## an isolated pair of neutral I and Pt atoms, lowest electronic state found, spin-unrestricted
scalar-relativistic r2SCAN results
⟨S²⟩ value at R = 1.5 Å: 0.76
⟨S²⟩ value at R = 1.6 Å: 0.76
⟨S²⟩ value at R = 1.8 Å: 0.76
⟨S²⟩ value at R = 2 Å: 0.76
⟨S²⟩ value at R = 2.2 Å: 0.77

## the gas-phase dissociative electron attachment e⁻ + ZnS → Zn + S⁻
r2SCAN-D4//ωB97X-D3(BJ) results
remark: not checked against measurements
thermochemical threshold at 0 K: -0.59 eV

## HfN (hafnium nitride) (Fm-3m, no. 225), randomly distributed C_N substitutional defects, c = 5.8/100 per lattice site, or 12% relative to N sites only
LDA on PBEsol geometries results
density of states at the Fermi level: 0.31 states/(eV atom)

## CH3 adsorbed on Mo(110)
detailed balance with unit sticking on r2SCAN+rVV10//rev-vdW-DF2 results
remark: the same calculation in rev-vdW-DF2 missed its lab check on binding energies
lg(k_des/s⁻¹) at T = 200 °C: -10.8
lg(k_des/s⁻¹) at T = 300 °C: -6.0
lg(k_des/s⁻¹) at T = 400 °C: -2.7

## Si(100)-(2×1):H with one H per dimer atom, reaction Mo(MeCp)(CO)2(NO) → MoC8H7NO3* (in which the surface's Si-Si bond parts; Mo(MeCp)(CO)2(NO) = dicarbonyl(methylcyclopentadienyl)(nitrosyl)molybdenum), A = 1.18 nm², P = 10 Pa
transition-state theory on HSE06-D3(BJ)//r2SCAN+rVV10 results
remark: r2SCAN+rVV10 missed its lab check on sticking probabilities; a higher saddle may lie on the way; with estimated vibrations
log10 k_fwd (k_fwd in s⁻¹, adsorbed reactant) at 250 °C: -13.2

## W (tungsten) (Im-3m, no. 229), hop of a single Zr impurity into an adjacent W vacancy, 2.74 Å hop along (0.5, 0.5, 0.5) in fractional coordinates
PBEsol results
remark: not checked against measurements
forward hop barrier: 1.04 eV

## gas-phase dissociative electron attachment e⁻ + GeMe3(OPh) → GeMe2(OPh)⁻ + CH3
B2GP-PLYP-D3(BJ)//ωB97X-D3(BJ) results
remark: not checked against measurements
thermochemical threshold at 0 K: 1.42 eV

## trigonal tellurium, interstitial Li atom (Li_i)
DD-RSH-CAM results
remark: a lower state may be missing; this method missed its lab check
maximum stable charge state: 1 e
lowest stable net charge: 0.00 e

## reaction cyclo[CH(SiH)CHCHCHCH]* → cyclo[CH(Si)CHCHCHCH]* + H* on Si-terminated TaSi2(10-12)
rev-vdW-DF2 results
stretched Si-H bond length in the TS geometry (bond breaking): 2.03 Å
ν‡ (magnitude of the imaginary frequency, fixed slab): 338 cm^-1
total net Bader charge of the adsorbed species in the TS geometry: -1.35 e
ZPE correction to Ea,fwd: -0.04 eV

## the gas-phase dissociative electron attachment e⁻ + ZrCl2I → ZrClI + Cl⁻
r2SCAN-D4//ωB97X-D3(BJ) results
remark: not checked against measurements
thermochemical threshold at 0 K: 1.69 eV

## BaSb2 (P2_1/m, no. 11), r²SCAN geometry, b < a < c setting
PBEsol + Boltzmann transport with a constant mean free path results
remark: the same calculation in r2SCAN missed its lab check; without dispersion, so weakly bound layers or chains may lie too far apart
ordinary Hall coefficient R0 in the weak-field limit at 295 K, averaged over directions (negative for electron-like carriers): -37.9 ×10⁻¹⁰ m³/C

## interstitial O at the asymmetric 22° grain boundary (10 -9 -1 7)/(5 -11 6 7) in hcp Ru, site ranked 1 of 136 from the most stable by a learned potential, 0.84 solute atoms per nm²
LAK + Landauer transport results
remark: the same calculation in r2SCAN missed its lab check on pure metals' clean boundaries
additional specific resistance due to the solute: 0.041 fΩ m²
area-normalized resistance: 0.705 fΩ m²
1 − T̄ for electrons incident from the (10 -9 -1 7) grain (T̄ = mean transmission probability): 52.3 %
1 − T̄ for electrons incident from the (5 -11 6 7) grain (T̄ = mean transmission probability): 53.4 %
Landauer conductance per unit cross-sectional area: 0.7503 ×10¹⁵ S/m²

## gaseous Ru(chd), name: (1,3-cyclohexadiene)ruthenium
ωB97X-D3(BJ) results
zero-point energy correction: 3.409 eV

## bare (111) face of copper, reaction Ru(EtCp)2 → C14H17Ru* + H* (by C-H scission; Ru(EtCp)2 = bis(ethylcyclopentadienyl)ruthenium) at a full inhibitor layer of pyridine (bound by pyridine → C5H4N* + ½ H2; 4.7 per nm²), less one molecule per cell,, 1.48 nm² periodic slab model
r2SCAN+rVV10 results
remark: an unconfirmed saddle
Bader charge of the reacting Cu atom at the transition state: 0.21 e
Bader charge of the reacting C atom at the transition state: -0.27 e
Bader charge of the reacting H atom at the transition state: -0.08 e

## MoF on the Si-terminated (110) surface of Mo5Si3
optB88-vdW//rev-vdW-DF2 results
remark: the same calculation in rev-vdW-DF2 missed its lab check
formation energy referenced to solid Mo and gas-phase HF and H2: -0.47 eV

## interstitial H in amorphous In-Ga-Zn oxide (In:Ga:Zn = 2:1:3), 162-atom sample no. 5
HSE06 results
remark: a learned potential made the glass; the activation energy is too high, to judge by measurements
long-range Em from the lowest-energy site in the +1 charge state: 1.52 eV